First-principles data

As4In7PSb2 in P1, No. 1, V_Sb[0] (site 2 of 2), 28-atom supercell by r²SCAN => mean outward relaxation of the nearest neighbours around the defect -0.297 Å, maximum change in position of a host atom 0.710 Å
Sb2Sc3Zr in P-4m2, No. 115, Zr_Sb[0], 24-atom supercell by r²SCAN => mean outward relaxation of the nearest neighbours around the defect -0.036 Å, maximum change in position of a host atom 0.117 Å
Al4CoPtRu2 in Cmmm, No. 65, V_Co[0], 32-atom supercell by r²SCAN => mean outward relaxation of the nearest neighbours around the defect -0.018 Å, maximum change in position of a host atom 0.057 Å
As3Rh6SbSr in P-6m2, No. 187, V_Rh[0] (4-fold site), 33-atom supercell by r²SCAN => mean outward relaxation of the nearest neighbours around the defect -0.029 Å, maximum change in position of a host atom 0.125 Å
Au4Ti3 in I4/mmm, No. 139, V_Au[0] (14-fold site), 35-atom supercell by r²SCAN => mean outward relaxation of the nearest neighbours around the defect -0.059 Å, maximum change in position of a host atom 0.171 Å
As6Ga7InP2 in Cmm2, No. 35, In_Ga[0] (site 1 of 5), 32-atom supercell by r²SCAN => mean outward relaxation of the nearest neighbours around the defect 0.128 Å, maximum change in position of a host atom 0.130 Å
Y3CoAlS7 in P63, neutral Al-on-Y antisite, 24-atom cell by PBEsol => mean outward relaxation of the nearest neighbours around the defect -0.152 Å, maximum change in position of a host atom 0.484 Å
In3Pd13 in Amm2, No. 38, V_Pd[0] (site 2 of 7), 32-atom supercell by r²SCAN => mean outward relaxation of the nearest neighbours around the defect -0.040 Å, maximum change in position of a host atom 0.095 Å
AsCu3Pd4 in I4/mmm, No. 139, V_As[0], 32-atom supercell by r²SCAN => mean outward relaxation of the nearest neighbours around the defect -0.009 Å, maximum change in position of a host atom 0.145 Å
GaB4P4Sb in Imm2, neutral B vacancy (site 2 of 4), 50-atom cell by r²SCAN => mean outward relaxation of the nearest neighbours around the defect -0.068 Å, maximum change in position of a host atom 0.265 Å
Ga2STe2 in Imm2, No. 44, Ga_Te[0], 35-atom supercell by r²SCAN => mean outward relaxation of the nearest neighbours around the defect -0.022 Å, maximum change in position of a host atom 0.195 Å
Al3FeSi2Zr3 in P31m, No. 157, Fe_Zr[0], 27-atom supercell by r²SCAN (remark: doubtful) => mean outward relaxation of the nearest neighbours around the defect -0.022 Å, maximum change in position of a host atom 0.094 Å
Ge3SiSn4 in Pmm2, No. 25, V_Ge[0] (next to 2 Ge and 2 Sn), 32-atom supercell by r²SCAN => mean outward relaxation of the nearest neighbours around the defect -0.511 Å, maximum change in position of a host atom 2.083 Å
C4NNb5 in R-3m, No. 166, N_C[0] (site 2 of 2), 40-atom supercell by r²SCAN => mean outward relaxation of the nearest neighbours around the defect 0.041 Å, maximum change in position of a host atom 0.049 Å
TiNi6Zn in P4/mmm, neutral Zn vacancy, 32-atom cell by r²SCAN => mean outward relaxation of the nearest neighbours around the defect -0.048 Å, maximum change in position of a host atom 0.052 Å
Mo3Co2PtAl2 in Pm, neutral Al vacancy (12-fold site), 32-atom cell by PBEsol => mean outward relaxation of the nearest neighbours around the defect -0.051 Å, maximum change in position of a host atom 0.212 Å
Ti2TaW2N5 in P3m1, neutral Ta vacancy, 40-atom cell by r²SCAN => mean outward relaxation of the nearest neighbours around the defect 0.073 Å, maximum change in position of a host atom 0.244 Å
Cu2ScZn10 in P-1, No. 2, V_Cu[0], 26-atom supercell by r²SCAN => mean outward relaxation of the nearest neighbours around the defect -0.058 Å, maximum change in position of a host atom 0.101 Å
BaHf2O6Pb in Amm2, No. 38, V_O[0] (4-fold site), 40-atom supercell by r²SCAN (remark: doubtful: a label or description may not fit the structure that was computed) => mean outward relaxation of the nearest neighbours around the defect 0.125 Å
Cd2SSe2Zn in P3m1, No. 156, V_S[0] (next to 1 Cd and 3 Zn), 36-atom supercell by r²SCAN => mean outward relaxation of the nearest neighbours around the defect 0.114 Å, maximum change in position of a host atom 0.820 Å
Al5As2Sb3 in Cm, No. 8, V_Al[0] (site 2 of 5), 70-atom supercell by r²SCAN => mean outward relaxation of the nearest neighbours around the defect -0.108 Å, maximum change in position of a host atom 0.311 Å
S6SeZn7 in Imm2, No. 44, V_Zn[0] (site 2 of 4), 28-atom supercell by r²SCAN => mean outward relaxation of the nearest neighbours around the defect -0.028 Å, maximum change in position of a host atom 0.092 Å
PdRuZr4 in P4/mmm, No. 123, V_Zr[0] (13-fold site), 24-atom supercell by r²SCAN => mean outward relaxation of the nearest neighbours around the defect -0.018 Å, maximum change in position of a host atom 0.286 Å
Ni2TeY5 in Fmmm, No. 69, V_Ni[0], 32-atom supercell by r²SCAN => mean outward relaxation of the nearest neighbours around the defect 0.066 Å, maximum change in position of a host atom 0.118 Å
Ga4Al2P3Sb3 in Pm, neutral Sb vacancy (next to 2 Al and 2 Ga), 24-atom cell by r²SCAN => mean outward relaxation of the nearest neighbours around the defect -0.248 Å, maximum change in position of a host atom 0.344 Å
As2Cu5O10 in P-1, No. 2, Cu_As[0], 34-atom supercell by r²SCAN => mean outward relaxation of the nearest neighbours around the defect 0.165 Å, maximum change in position of a host atom 0.379 Å
Ag2In4LaPd in R-3m, No. 166, Ag_Pd[0], 32-atom supercell by r²SCAN => mean outward relaxation of the nearest neighbours around the defect 0.103 Å, maximum change in position of a host atom 0.278 Å
MgTiZn6 in P4/mmm, No. 123, Mg_Ti[0], 32-atom supercell by r²SCAN => mean outward relaxation of the nearest neighbours around the defect 0.046 Å, maximum change in position of a host atom 0.064 Å
GeLi4Mg2Si in Cmm2, No. 35, V_Mg[0] (site 3 of 3), 32-atom supercell by r²SCAN (remark: doubtful: the result may have an error that comes from the set-up or the analysis) => mean outward relaxation of the nearest neighbours around the defect -0.251 Å
Au3InZr4 in P4/mmm, No. 123, V_Au[0] (site 2 of 3), 32-atom supercell by r²SCAN => mean outward relaxation of the nearest neighbours around the defect 0.013 Å, maximum change in position of a host atom 0.145 Å
CdS5Zn4 in Cm, No. 8, Cd_Zn[0] (site 1 of 4), 30-atom supercell by HSE06 => mean outward relaxation of the nearest neighbours around the defect 0.150 Å, maximum change in position of a host atom 0.156 Å
In6AlAs2Sb5 in Cm, neutral In-on-Sb antisite (site 1 of 5), 42-atom cell by r²SCAN => mean outward relaxation of the nearest neighbours around the defect -0.011 Å, maximum change in position of a host atom 0.082 Å